Computed values

DFT-PBEsol gives tetragonal Zr2Pt2GaSb [No. 122] (at 1 gigapascals) (remark: without LO-TO splitting) a highest zone-center phonon frequency of 238 cm⁻¹.

DFT-PBEsol predicts that AgCd2GaTe4 [I-42m] has a formation energy of -0.30 eV per atom.

mBEEF gives BaCaLa2Au [P4/mmm] a density of states within about 0.2 eV of the Fermi level of 1.222 states/eV per atom.

DFT-HSE06 gives tetragonal SrTa2O6 [No. 123] a calculated smallest direct gap of 4.248 eV. Measurements on SrTa2O6 (orthorhombic, Pnma) find a band gap of 4.4 eV.

PET-OMat-S (machine-learned potential) predicts that orthorhombic In3SbTe2 [No. 71] (at 2 gigapascals) (remark: without LO-TO splitting) has a highest zone-center phonon frequency of 120 cm⁻¹.

DFT-r2SCAN gives orthorhombic ScV5 [No. 65] a calculated band gap of 0.00 eV.

r²SCAN+rVV10 gives RbRhF6 [R-3m] a largest spin moment on one atom of 1.119 μB.

r²SCAN+rVV10 predicts that trigonal Hf2PtS3Se3 [No. 156] has a bulk modulus of 41 GPa.

DFT-r2SCAN gives tetragonal BaAgSeF [No. 129] ([100] axis strained uniaxially by +3%) (remark: without LO-TO splitting) a highest zone-center phonon frequency of 262 cm⁻¹.

DFT-r2SCAN gives orthorhombic Mn4InAl [No. 65] (remark: doubtful: the reference from which the result counts may be unsound) a formation energy of 0.34 eV per atom.

PBE0 predicts that orthorhombic BiPO4 [No. 63] (at 4 gigapascals) has a calculated band gap of 5.94 eV. In the lab, BiPO4 (phase not stated) at ambient pressure shows an optical gap of 4.2 eV (Tauc-type extrapolation, hydrothermal powder, UV-Vis diffuse reflectance).

PET-MAD-S 1.6+D3(BJ) (machine-learned potential) predicts that GaBP2 [R3m] (remark: without LO-TO splitting) has a highest zone-center phonon frequency of 724 cm⁻¹.

r²SCAN+D3(BJ) predicts that trigonal LaH2I [No. 164] has a mean electron effective mass of 1.03 electron masses.

MACE-MPA-0 (machine-learned potential) gives rhombohedral CaPdBi2O6 [No. 146] a formation energy of -1.47 eV per atom.

GFN1-xTB (tight binding) gives trigonal W4S3Se5 [No. 156] (+1.2% (0001) biaxial strain) (remark: doubtful: it relaxed to a cell whose proportions differ from the given one's by over 8%) a lowest optical phonon at the zone centre (negative if imaginary) of 15.96 cm⁻¹.

DFT-r2SCAN predicts that triclinic CaAuF5 [No. 2] (-0.5% (001) biaxial strain) has a strain normal to the (001) plane of 0.349 %.